At the r2SCAN level, BeScGe (P63/mmc, #194) shows a formation enthalpy of -0.65 eV/atom. According to r2SCAN+D4, Si3N2H6Br6 (Cm, #8) has a formation enthalpy of -0.61 eV/atom. At the PBE level, Ga3Rh2La (P6/mmm, #191) shows a formation enthalpy of -0.70 eV/atom. At the r2SCAN+rVV10 level, ZrCaK2Se4 (C2/c, #15) shows a formation enthalpy of -1.80 eV/atom.